zinc-blende InAs (F-43m), Cd on In's site, charge -1 by DFT (PBEsol) (remark: the host's gap nearly or wholly closes in this functional) → diagonal element of the isotropic on-site force-constant matrix of Cd 5.9 eV/Å²